DFT results

| Compound | Functional | Remark | Reaction energy (each species adsorbed separately) [eV] |
|---|---|---|---|
| Ru(C₂H₅)Cl₃* fragmentation step giving RuCl₃* + C₂H₅* on an Ru(0001) slab | rev-vdW-DF2 | this method puts whole depositions too far uphill | 0.24 |